First-principles data

We ran ωB97M-V//ωB97X-D3(BJ) on the gas-phase dissociation IrCp(CO)(CNMe) → IrCp(CNMe) + CO (CNMe: methyl isocyanide) (remark: not checked against measurements; far from the other functionals; a ground state's spin is unsure) and found that its BDE at 0 K is 2.82 eV.
When the gas-phase dissociation SeMeCl → SeMe + Cl is calculated with r2SCAN-D4//ωB97X-D3(BJ) (remark: not checked against measurements), the BDE at 0 K is 2.64 eV.
We ran CCSD(T)//ωB97X-D3(BJ) on the RhF(OH) + F channel of gas-phase RhF$_{2}$(OH) dissociation (remark: not checked against measurements) and found that its BDE at 0 K is 3.03 eV.
When gas-phase Si(NH$_{2}$)$_{4}$ fragmentation yielding Si(NH$_{2}$)$_{3}$ and NH$_{2}$ is calculated with ωB97M-V//ωB97X-D3(BJ) (remark: not checked against measurements), the BDE at 0 K is 4.92 eV.
When the gas-phase dissociation AlMe2(CF3) → AlMe(CF3) + CH3 is calculated with CCSD(T)//ωB97X-D3(BJ) (remark: not checked against measurements), the BDE at 0 K is 3.58 eV.
We ran PBE0-D3(BJ)//ωB97X-D3(BJ) on the SiFClI + Br channel of gas-phase SiFClBrI dissociation (remark: not checked against measurements) and found that its BDE at 0 K is 3.83 eV.
When the gas-phase dissociation Ga(MeCp)Me → GaMe + MeCp is calculated with PBE0-D3(BJ)//ωB97X-D3(BJ) (remark: not checked against measurements), the BDE at 0 K is 1.22 eV.
We ran ωB97M-V//ωB97X-D3(BJ) on the reaction AlCl2(OCH2CF3)(g) → AlCl2(g) + OCH2CF3(g) (remark: not checked against measurements) and found that its BDE at 0 K is 5.09 eV.
When the gas-phase dissociation NHEt → C2H5 + NH (parent molecule: ethylaminyl radical) is calculated with ωB97M-V//ωB97X-D3(BJ) (remark: not checked against measurements), the BDE at 0 K is 3.37 eV.
When the reaction RuCl3(NH2)(g) → RuCl3(g) + NH2(g) is calculated with r2SCAN-D4//ωB97X-D3(BJ) (remark: not checked against measurements), the BDE at 0 K is 2.39 eV.
We ran ωB97M-V//ωB97X-D3(BJ) on the gas-phase dissociation MgCl(OEt) → Mg(OEt) + Cl (remark: not checked against measurements) and found that its BDE at 0 K is 4.88 eV.
We ran B2GP-PLYP-D3(BJ)//ωB97X-D3(BJ) on the gas-phase dissociation SiPhF2 → SiF2 + Ph (remark: not checked against measurements) and found that its BDE at 0 K is 2.28 eV.
We ran B2GP-PLYP-D3(BJ)//ωB97X-D3(BJ) on the gas-phase dissociation AlCl(NHMe) → Al(NHMe) + Cl (remark: not checked against measurements) and found that its BDE at 0 K is 3.36 eV.
When the gas-phase dissociation Ru(CO)4(PF3) → Ru(CO)4 + PF3 is calculated with PBE0-D3(BJ)//ωB97X-D3(BJ) (remark: not checked against measurements), the BDE at 0 K is 1.50 eV.
We ran PBE0-D3(BJ)//ωB97X-D3(BJ) on the gas-phase dissociation Ti(SiH3)Cl3 → Ti(SiH3)Cl2 + Cl (remark: not checked against measurements) and found that its BDE at 0 K is 4.23 eV.
We ran PBE0-D3(BJ)//ωB97X-D3(BJ) on the P(O)H + H channel of gas-phase P(O)H$_{2}$ dissociation (remark: not checked against measurements) and found that its BDE at 0 K is 2.21 eV.